First-principles data

| Crystal | System | Method | Remark | ⁷¹Ga quadrupole coupling constant (C_Q) [MHz] | Asymmetry ηQ of the quadrupole coupling tensor |
|---|---|---|---|---|---|
| amorphous InGaZnO4 (cooled at 270 K/ps) | Ga atom (bonded to 4 O at 1.82 to 1.92 Å), defect-free, quenched sample 5 | r2SCAN | such values missed their lab check; a learned potential made the glass | 16.4 | 0.16 |